- triclinic Al2GaInN4 in No. 1: PBEsol+D3(BJ) (remark: doubtful: it includes the strain energy of another functional's geometry) formation energy -1.1 eV per atom
- ZnMnTe2 in C2/m: GGA-PBE formation energy -0.1 eV per atom
- cubic NbRuBa2O6 in No. 225: GGA-PBE formation energy -2.4 eV per atom
- monoclinic GaInCd4O6 in No. 10: GGA-PBE formation energy -1.2 eV per atom
- rhombohedral Mo2Ti2C3 in No. 160: r²SCAN formation energy -0.4 eV per atom
- trigonal Cd3HgS2Se2 in No. 156: MACE-MPA-0 (machine-learned potential) formation energy -0.5 eV per atom
- CdZnNI in R3m: PET-OMat-S (machine-learned potential) formation energy 0.2 eV per atom
- sillimanite (Al2SiO5): MACE-MPA-0 (machine-learned potential) formation energy -3.1 eV per atom; vs lab value: formation enthalpy = -2586.1 kJ/mol (sillimanite, 298 K, assessed for consistency with phase equilibria)
- Ta5HfC3Si3 in Cm: PW91 (remark: doubtful: it includes the strain energy of another functional's geometry) formation energy -0.4 eV per atom
- trigonal Al5Ga3N8 in No. 156, 38% unlike-species pairs, P3m1 ordering: WC (remark: doubtful: it includes the strain energy of another functional's geometry) formation energy -1.1 eV per atom
- rhombohedral BiS3 in No. 160: GGA-PBEsol formation energy 0.1 eV per atom
- trigonal NbMoN2 in No. 156: MACE-MPA-0 (machine-learned potential) formation energy -0.5 eV per atom
- orthorhombic LiOH in No. 63: PBE+D3 formation energy -1.5 eV per atom; vs lab value: LiOH (tetragonal, P4/nmm): formation enthalpy = -487.2 kJ/mol (298 K)
- rhombohedral YLuPCl in No. 160: GGA-PBE (remark: doubtful: it includes the strain energy of another functional's geometry) formation energy -1.5 eV per atom
- tetragonal Co2Si5 in No. 123: GGA-PBE formation energy -0.2 eV per atom
- trigonal Ge3Si in No. 156: GGA-PBEsol formation energy 0.0 eV per atom